Computed values

According to DD-PBE0 on HSE06 geometries, the (In_{Si}–Feᵢ) defect complex in Si (charge 0, spin 3/2, about C2v symmetry, nucleus: Si with 4 Si at 2.35 to 2.39 Å and 1 Fe at 2.81 Å, 2.81 Å from the atom with the most spin) (remark: the isotropic part lacks core polarization) has a ²⁹Si isotropic hyperfine coupling constant of -4.90 MHz and an axial spin-dipolar term b of the ²⁹Si A-tensor (A∥ = a_iso + 2b) of 0.82 MHz. At the DD-PBE0 on HSE06 geometries level, interstitial Au in α-quartz SiO2 [P3221] (charge 0, spin 1/2, about C1 symmetry, nucleus: Si with 4 O at 1.62 to 1.71 Å and 1 Au at 2.42 Å, 2.42 Å from the atom with the most spin) (remark: this charge is never the stable one; the isotropic part lacks core polarization) shows a ²⁹Si isotropic hyperfine coupling constant of -60.8 MHz and an axial spin-dipolar term b of the ²⁹Si A-tensor (A∥ = a_iso + 2b) of -8.69 MHz. At the HSE06 level, the point defect Ga_{Si} in 4H-SiC [P6₃mc] (4H polytype, charge 0, spin 1/2, on the hexagonal site of Si, about C1 symmetry, nucleus: Si with 4 C at 1.87 to 1.90 Å, 4.86 Å from the atom with the most spin) (remark: rough, as it's sensitive to the k-mesh; the isotropic part lacks core polarization) shows a ²⁹Si isotropic hyperfine coupling constant of 16.5 MHz and an axial spin-dipolar term b of the ²⁹Si A-tensor (A∥ = a_iso + 2b) of -2.96 MHz.